ferroelectric orthorhombic hafnia, W_Hf center, charge -3, spin 1/2, about C1 symmetry, nucleus: Hf with 7 O at 2.05 to 2.25 Å, 3.62 Å from the atom with the most spin | HSE06 (remark: hardly checked against measurements for such a metal; the electron may be partly the host's own; the isotropic part lacks core polarization) | principal ¹⁷⁷Hf hyperfine value (smallest in size) 9.75 MHz | principal ¹⁷⁷Hf hyperfine value (middle in size) 9.93 MHz | principal ¹⁷⁷Hf hyperfine value (largest in size) 10.9 MHz